KTiF3 [R-3c, #167] was studied in r2SCAN+U (remark: the magnetic order is undecided), where its largest atomic magnetic moment equals 1.40 Bohr magnetons and its saturation magnetic polarisation J_s equals 0.00 T.